| Compound | Case | Method | Remark | Cu 2p3/2 binding energy (referenced to the Fermi level, calibrated to one measured line) [eV] | Binding energy offset of the copper 2p3/2 photoemission peak from the substrate's own peak [eV] |
|---|---|---|---|---|---|
| clean Cu(111) | surface Cu atom (bonded to H and 9 Cu; level with the adsorbate-free surface's top heavy atom; one of 6 alike) beside reacted SnH4 (split into H2Sn (on Cu) and 2 × H (on Cu)), θ = 1.14 nm⁻² | PBEsol ΔSCF on r2SCAN+rVV10 geometries | its lab check passed, but had no case like this; other products may be lower | 932.71 | -0.11 |